DFT results

We ran r2SCAN meta-GGA on Nb5O15Sr3 [P4/mbm, No. 127] and found that its enthalpy of formation is -3.10 eV atom⁻¹.

When the (01-11) surface of Co2Ga3 [P-3m1, No. 164] is calculated with r2SCAN meta-GGA, the E_surf is 1.41 J m⁻².

When H6RuSr2 [Fm-3m, No. 225] is calculated with r2SCAN meta-GGA, the enthalpy of formation is -0.70 eV atom⁻¹.

When FeNbTe3 [P2_1/m, No. 11] is calculated with r2SCAN+rVV10, by a search for non-collinear orders, the net magnetic moment (non-collinear calculation) is 0.00 μB per formula unit.

We ran r2SCAN meta-GGA on β-AlNaO2 and found that its net magnetic moment μ is 0.00 μB/atom.

We ran r2SCAN meta-GGA on B2CaPt8Sr [P6/mmm, No. 191] and found that its calculated Eg is 0.00 eV.

We ran r2SCAN+rVV10 on C3H6ON2 [I4_1/a, No. 88] and found that its enthalpy of formation is -0.35 eV atom⁻¹.

We ran r2SCAN meta-GGA on chalcopyrite CuGaS2 [I-42d, No. 122] and found that its enthalpy of formation is -0.71 eV atom⁻¹.